DFT results

crystal  method  remark  200 °C forward rate constant, log10(k/s⁻¹)  300 °C forward rate constant, log10(k/s⁻¹)  400 °C forward rate constant, log10(k/s⁻¹)  log10 of the reverse rate constant in s⁻¹ at 300 °C, per site at unit coverages
Mo(110) surface reaction AlH(N(CH₃)₃) → AlH + N(CH₃)₃ (all species adsorbed)  harmonic transition-state theory on RPBE//rev-vdW-DF2  -  0.8  3.0  4.5  10.1
the reaction CH2CH* → CH2C* + H* on Ru(10-15)  harmonic transition-state theory on optB88-vdW//rev-vdW-DF2  the same calculation in rev-vdW-DF2 missed its lab check on barriers  10.9  11.4  11.7  4.6